Simulation summary

Q: What does r2SCAN+rVV10 give for layered hexagonal (held flat) AlN with Zn on 8.33% of the cation sites and Ti on 8.33% of the cation sites (clamped to the wurtzite phase's (0001) plane at +3% biaxial strain, one quasi-random Al40Zn4Ti4N48 cell) (remark: not checked against measurements)?
A: The energy referenced to the wurtzite film is 160.6 meV per formula unit.

Task: estimate the LDA result for Ca-substituted ZnO in the layered hexagonal phase, kept flat, with Ca at 8.33% cation-site occupancy (Zn44Ca4O48 SQS supercell, one configuration, coherent with wurtzite (0001) at -2% biaxial strain) (remark: not checked against measurements).
Answer: energy referenced to the wurtzite film 320.4 meV per formula unit

Task: estimate the r2SCAN+rVV10 result for In-substituted GaN in the layered hexagonal phase, kept flat, with In at 8.33% cation-site occupancy (Ga44In4N48 SQS supercell, one configuration, coherent with wurtzite (0001) at 0% biaxial strain) (remark: not checked against measurements).
Answer: energy referenced to the wurtzite film 568.2 meV per formula unit

Task: estimate the PBEsol result for layered hexagonal (held flat) AlN with Zr on 6.25% of the cation sites and compensating vacancies on 2.08% of the cation sites (clamped to the wurtzite phase's (0001) plane at -3% biaxial strain, one quasi-random Al44Zr3N48 cell) (remark: not checked against measurements).
Answer: energy referenced to the wurtzite film 510.5 meV per formula unit

Task: estimate the PBEsol result for layered hexagonal Al0.75Sc0.25N held planar, containing substitutional oxygen on 6.25% of anion sites compensated by vacancies on 2.08% of cation sites (Al35Sc12N45O3 SQS supercell, one configuration, coherent with wurtzite (0001) at -3% biaxial strain) (remark: not checked against measurements).
Answer: energy referenced to the wurtzite film 462.5 meV per formula unit

Task: estimate the r2SCAN+rVV10 result for planar-constrained hexagonal h-Al0.75Sc0.25N doped with Zr on 6.25% of cation sites and charge-balanced by 2.08% cation vacancies (Al32Sc12Zr3N48 SQS supercell, one configuration, coherent with wurtzite (0001) at 0% biaxial strain) (remark: not checked against measurements).
Answer: energy referenced to the wurtzite film 200.6 meV per formula unit

Task: estimate the HSE06 on r2SCAN+rVV10 geometries result for layered hexagonal AlN co-doped with 8.33 cat% Zn and 8.33 cat% Zr, held flat (Al40Zn4Zr4N48 SQS supercell, one configuration, coherent with wurtzite (0001) at 0% biaxial strain) (remark: not checked against measurements).
Answer: energy referenced to the wurtzite film 352.7 meV per formula unit

Q: What does HSE06 on r2SCAN+rVV10 geometries give for layered hexagonal AlN co-doped with 8.33 cat% Ca and 8.33 cat% Zr, held flat (Al40Ca4Zr4N48 SQS supercell, one configuration, coherent with wurtzite (0001) at -1% biaxial strain) (remark: not checked against measurements)?
A: The energy referenced to the wurtzite film is 426.6 meV per formula unit.